Calculated properties

1. rutile GeO2 (space group P42/mnm), Ag(Ge) defect, charge -1, spin 1, about D2h symmetry, nucleus: Ge with 6 O at 1.84 to 1.92 Å, 3.44 Å from the atom with the most spin, mean of 4 alike: PBEsol on HSE06 geometries (remark: the isotropic part lacks core polarization) a_iso(⁷³Ge) -0.69 MHz, ⁷³Ge dipolar hyperfine constant T (A∥ = a_iso + 2T) -0.14 MHz
2. diamond-cubic Ge (space group Fd-3m), interstitial vanadium (V, which isn't a vacancy), at the measured lattice, charge +1, spin 2, about Td symmetry, nucleus: Ge with 4 Ge at 2.44 to 2.45 Å, 6.19 Å from the atom with the most spin, mean of 12 alike: r2SCAN on HSE06 geometries (remark: a mean over unlike nuclei or directions; the isotropic part lacks core polarization) a_iso(⁷³Ge) -1.15 MHz, ⁷³Ge dipolar hyperfine constant T (A∥ = a_iso + 2T) -0.03 MHz